First-principles data

Crystal & System & Functional & Remark & Result \\
\hline
splitting of chemisorbed MoO(OH)Cl2 into adsorbed MoO2Cl2 and a hydrogen adatom on Si-terminated Mo5Si3(110) & - & rev-vdW-DF2 & this method missed its lab check; a bond is so stretched that an adsorbate may be little more than its pieces; a lower path, on which other bonds change too, may exist; the barrier may be far too high, as the path may not begin at the reactant's lowest pose & activation energy from the adsorbed reactant 1.51 eV \\
reaction Ru(tmm)(CO)3* → Ru(CH2C(CH)CH2)(CO)3* + H* on Ru(0001) precovered with 1.9 tmm per nm² & 1.59 nm² cell, tmm: trimethylenemethane & rev-vdW-DF2 & this method missed its lab check on clean surfaces' barriers & activation energy from the adsorbed reactant 0.46 eV; apparent activation barrier, referenced to the gas-phase reactant -2.75 eV; coverage-induced shift of the transition-state energy from its clean-surface value, both relative to the gas phase 0.29 eV \\
BH3* → BH2* + H* on Mo(110) & - & RPBE//rev-vdW-DF2 & - & activation energy from the adsorbed reactant 0.35 eV; apparent activation barrier, referenced to the gas-phase reactant -2.09 eV \\
the reaction Si3H8* → SiH3SiH2SiH2* + H* on Mo/Si-terminated tetragonal MoSi2(110) & - & r2SCAN+rVV10//rev-vdW-DF2 & the same calculation in rev-vdW-DF2 missed its lab check; an adsorbate has partly split; it probably has a faster way to split & activation energy from the adsorbed reactant 1.02 eV \\
the reaction CCHCHCHCO* → CHCHCHC* + CO* on Rh(211) & - & rev-vdW-DF2 & this method missed its lab check & activation energy from the adsorbed reactant 0.73 eV \\
the reaction CH2C* → CHC* + H* on Si-terminated C54-TiSi2(111) & - & optB88-vdW//rev-vdW-DF2 & the same calculation in rev-vdW-DF2 missed its lab check & activation energy from the adsorbed reactant 1.10 eV \\
reaction Hf(HN(CH3)2)(N(CH3)2)2(NH)* → Hf(N(CH3)2)2(NH)* + HN(CH3)2* on Hf/N-terminated HfN(100) & - & optB88-vdW//rev-vdW-DF2 & the same calculation in rev-vdW-DF2 missed its lab check; the program warned about an electronic state & activation energy from the adsorbed reactant 1.10 eV \\
cleavage of surface-bound AlCl into adsorbed Al and Cl atoms on the Al-terminated (110) facet of Al3Ti & - & RPBE//rev-vdW-DF2 & - & activation energy from the adsorbed reactant 0.73 eV; apparent activation barrier, referenced to the gas-phase reactant -1.05 eV \\
the reaction CCHCHCHC* → CHCHC* + CHC* on Si-terminated TaSi2(10-12) & - & r2SCAN+rVV10//rev-vdW-DF2 & the same calculation in rev-vdW-DF2 missed its lab check; the surface itself rearranges & activation energy from the adsorbed reactant 0.86 eV \\
the reaction Co(cyclo[CCHCHCHCH])* → Co* + cyclo[CCHCHCHCH]* on Al/Co-terminated CoAl(110) & - & rev-vdW-DF2 & this method missed its lab check; the saddle has no imaginary mode on a rigid slab & activation energy from the adsorbed reactant 0.78 eV \\
the reaction AlH(Cp)* → AlH* + (Cp)* on Al-terminated γ-TiAl(110) & - & r2SCAN+rVV10//rev-vdW-DF2 & the same calculation in rev-vdW-DF2 missed its lab check; the slab's lower magnetic state isn't used & activation energy from the adsorbed reactant 0.59 eV \\
cleavage of hydrogen from surface-bound C2H4, with CH2CH and H both staying adsorbed, on θ-CuAl2(001) terminated by aluminum & - & r2SCAN+rVV10//rev-vdW-DF2 & the same calculation in rev-vdW-DF2 missed its lab check & activation energy from the adsorbed reactant 1.56 eV; apparent activation barrier, referenced to the gas-phase reactant 0.13 eV \\